Simulation summary

We ran HSE06 on SrMgBiF (P4/nmm) and found that its calculated direct band gap is 1.40 eV, its mass per unit volume is 5.76 g cm⁻³ and its energy relative to competing phases is 31 meV/atom. When Cs3Lu2Zn2Cl13 (C2) is calculated with r2SCAN+rVV10, the magnetic moment per atom is 0.00 μB per atom.